Calculated properties

With r²SCAN+rVV10, we obtain for a free-standing (100) film of 2 cation layers cut from polar orthorhombic (Pca21) HfO2 (polar axis c, bare) (remark: not checked against measurements; the film left that phase as it relaxed, and what it became depends on the search) an excess energy per surface area (mean of both faces, relative to the crystal) of 1.733 J/m², an energy relative to the bulk monoclinic (P21/c) phase of 1411.3 meV per cation and a magnitude of the difference between its faces' vacuum levels of 0.00 eV.
With PBEsol on r²SCAN+rVV10 geometries, we obtain for a T-phase (P42/nmc) ZrO2 (001) film with 6 layers of metal ions and vacuum on both sides (hkl in the 3.6 × 3.6 × 5.2 Å cell setting, 2 H2O/26 Å² adsorbed on each face) (remark: not checked against measurements; the film left that phase as it relaxed, and what it became depends on the search) an excess energy per surface area (mean of both faces, relative to the crystal and free H2O at 0 K) of -0.378 J/m² and an energy relative to the bulk monoclinic (P21/c) phase and free H2O at 0 K of -22.9 meV per cation.